{"formula": "4H-carborundum", "case": "Coᵢ, N↑ − N↓ equivalent to 2 μB at q = +1 and 1 μB at q = 0, higher-lying local minimum at q = 0", "xc": "DD-r2SCAN", "remark": "one charge is never the lowest (negative U)", "mass-weighted atomic displacement between the relaxed +1 and 0 charge states [amu^½ Å]": 5.89, "ΔR_max between charge states +1 and 0 [Å]": 0.73}
{"formula": "wurtzite-structure AlN containing 25 at.% zinc and 12.5 at.% vanadium relative to total cations", "case": "σ = 0, single SQS configuration, Al₃₀Zn₁₂V₆N₄₈", "xc": "r2SCAN+rVV10", "average Bader charge of Al [e]": 2.50, "average Bader charge of V [e]": 1.99, "average Bader charge of Zn [e]": 1.12, "average Bader charge of N [e]": -2.09}
{"formula": "an isolated pair of neutral S and Xe atoms", "case": "lowest electronic state found, relative to the separate atoms", "xc": "scalar-relativistic Hartree-Fock", "remark": "not checked against measurements", "pair interaction energy at an interatomic distance of 3.25 Å [eV]": 0.234}
{"formula": "gaseous Mo(NtBu)2Br2⁻", "case": "doublet, anion of: dibromobis(tert-butylimido)molybdenum", "xc": "ωB97X-D3(BJ)", "Hirshfeld charge of the molybdenum atom [e]": 0.54, "least positive Hirshfeld charge on one tert-butylimido ligand [e]": -0.39, "most positive Hirshfeld charge on one tert-butylimido ligand [e]": -0.36, "Hirshfeld charge per Br atom [e]": -0.40, "Mo Hirshfeld spin population": 0.83, "lowest Hirshfeld spin population on one tert-butylimido ligand": 0.00}
{"formula": "polar Pca2₁ phase of HfO₂ with 6.25 cat.% Gd and compensating vacancies on 1.56% of O sites", "case": "single-domain (001) epitaxial film at -3% in-plane biaxial strain, single Hf₃₀Gd₂O₆₃ SQS, 1 ∥ long axis, 3 ∥ polarization defined relative to the fluorite phase", "xc": "DFT-PBEsol", "remark": "not checked against measurements; functionals disagree widely", "d33,f along the film normal [pm/V]": -1.47}
{"formula": "the reaction CH3O* → HCHO* + H* on Pt(111)", "xc": "r2SCAN+rVV10//rev-vdW-DF2", "remark": "not checked against measurements", "ΔE of reaction with adsorbates at infinite separation [eV]": -0.46}
{"formula": "W", "sg": "Im-3m", "case": "Br trapped at a vacancy", "xc": "r2SCAN+rVV10 on rescaled r2SCAN geometries", "remark": "not checked against measurements; the small cell strains the interstitial, raising its energy", "log10 of the vacancy-to-host-atom ratio at which half of the bromine is trapped at 100 °C": -140.4, "log10 of the vacancy-to-host-atom ratio at which half of the bromine is trapped at 400 °C": -78.1, "log10 of the vacancy-to-host-atom ratio at which half of the bromine is trapped at 800 °C": -49.2}
{"formula": "HBr adsorbed on a bare MgO(100) slab", "case": "coverage 0.71 per nm², reacted: split into Br (on Mg) and H (on O), 1 Br-H bond opened", "xc": "ωB97M-V//r2SCAN+rVV10", "remark": "not checked against measurements; other products may be lower", "adsorption energy of the reacted state relative to the gas-phase molecule (negative if exothermic) [eV]": -1.45}
{"formula": "ZrO₂ in the monoclinic P21/c phase with cation-site fractions of 3.12% Al and 3.12% Gd and a compensating O-site vacancy fraction of 1.56%", "case": "σ = 0, single SQS configuration, Zr₃₀AlGdO₆₃", "xc": "DFT (r2SCAN)", "ε_r^S (static, mean)": 20.1, "lowest principal static κ at fixed strain": 17.1, "intermediate principal static dielectric constant at constant strain": 21.2, "maximum principal static dielectric constant, strain-clamped": 22.1}
{"formula": "substrate-free ZrO₂ film with a thickness of 8 cation layers, cut parallel to the (101) plane of the polar Pca21 crystal", "case": "polarization along c, 2 F⁻ adsorbed on the positive surface and 2 O replaced by F on the negative surface per 37 Å² cell", "xc": "r2SCAN+rVV10", "remark": "not checked against measurements", "ratio of mid-film to bulk polar displacement along the bulk polar direction [%]": 199, "in-plane cation–anion polar displacement magnitude δ_∥ at the film center [Å]": 0.394, "cation off-centring towards the positive face, measured relative to the anions at the film centre [Å]": 0.421}
{"formula": "reaction Ir(CH2CHCHCH2)(Cp)* + O* → Ir(CH2CHCCH2)(Cp)* + OH* on Ir(111)", "xc": "rev-vdW-DF2", "remark": "this method puts whole depositions too far uphill", "ΔE of reaction with adsorbates at infinite separation [eV]": -2.93}
{"formula": "the gas-phase ion-pair formation e⁻ + TeO2(OH)2 → TeO(OH)2⁺ + O⁻ + e⁻", "xc": "B2GP-PLYP-D3(BJ)//ωB97X-D3(BJ)", "remark": "not checked against measurements", "thermochemical reaction threshold ΔE(0 K) [eV]": 10.78}